m-ZrO<sub>2</sub>, F-on-O substitution adjacent to a Sc-on-Zr substitution (FO–ScZr), charge +1, spin 1/2, on the O site with 3 Zr at a mean 2.09 Å, about C1 symmetry, nucleus: Zr with 7 O at 2.05 to 2.24 Å, 2.19 Å from the atom with the most spin
functional: PBEsol on HSE06 geometries
remark: the isotropic part lacks core polarization
anisotropic component (A∥ − A<sub>iso</sub>)/2 of the ⁹¹Zr hyperfine tensor: 0.29 MHz

HfZrO<sub>4</sub> (Pc, #7), Y-on-Zr substitution adjacent to a missing O atom (YZr–VO), polar orthorhombic phase, Hf and Zr in alternate (001) planes, charge +2, spin 1/2, on the O site with 1 Hf and 2 Zr at a mean 2.11 Å, about C1 symmetry, nucleus: Zr with 7 O at 2.02 to 2.27 Å, 3.07 Å from the atom with the most spin
functional: HSE06 hybrid DFT
remark: the isotropic part lacks core polarization
anisotropic component (A∥ − A<sub>iso</sub>)/2 of the ⁹¹Zr hyperfine tensor: -0.27 MHz